Computed values

amorphous Zn50W20Si19Ge11 oxide by r2SCAN with HSE06's shift (remark: a learned potential made the glass) -> calculated Tauc gap 4.44 eV, n (λ = 633 nm) 1.826
amorphous Si67Al33 oxide by r2SCAN with HSE06's shift (remark: a learned potential made the glass) -> calculated Tauc gap 6.54 eV, n (λ = 633 nm) 1.495
amorphous Si18.2K9.1P9.1O63.6 by r2SCAN with HSE06's shift (remark: a learned potential made the glass) -> calculated Tauc gap 6.74 eV, n (λ = 633 nm) 1.464
amorphous Ge24As15S32Te29 by r2SCAN with HSE06's shift (remark: a learned potential made the glass; this method failed a lab check: Tauc gap, between like materials) -> calculated Tauc gap 0.979 eV
amorphous AsSeS (atomic ratio As:Se:S = 9:41:50) by r2SCAN with HSE06's shift (remark: a learned potential made the glass; this method failed a lab check: Tauc gap, between like materials) -> calculated Tauc gap 1.96 eV
amorphous Si21.9Al14.1Ca5.4O35.2N23.4 by r2SCAN with HSE06's shift (remark: a learned potential made the glass) -> calculated Tauc gap 5.15 eV, n (λ = 633 nm) 1.782
amorphous InGeSiSe (atomic ratio In:Ge:Si:Se = 11:25:20:44) by r2SCAN with HSE06's shift (remark: a learned potential made the glass; this method failed a lab check: Tauc gap, between like materials) -> calculated Tauc gap 0.813 eV
amorphous Si61K30P9 oxide by r2SCAN with HSE06's shift (remark: a learned potential made the glass) -> calculated Tauc gap 6.42 eV, n (λ = 633 nm) 1.470
amorphous Si24.8Al5.3B3.5Mg1.8O64.6 by r2SCAN with HSE06's shift (remark: a learned potential made the glass) -> calculated Tauc gap 7.07 eV, n (λ = 633 nm) 1.466
amorphous Si34Mg1.8O53.3N10.9 by r2SCAN with HSE06's shift (remark: a learned potential made the glass) -> calculated Tauc gap 5.80 eV, n (λ = 633 nm) 1.600
amorphous Si18.4Al12Y9.6O42N18 by r2SCAN with HSE06's shift (remark: a learned potential made the glass) -> calculated Tauc gap 4.99 eV, n (λ = 633 nm) 1.837
amorphous GeTeS (atomic ratio Ge:Te:S = 50:19:31) by r2SCAN with HSE06's shift (remark: a learned potential made the glass; this method failed a lab check: Tauc gap, between like materials) -> calculated Tauc gap 0.462 eV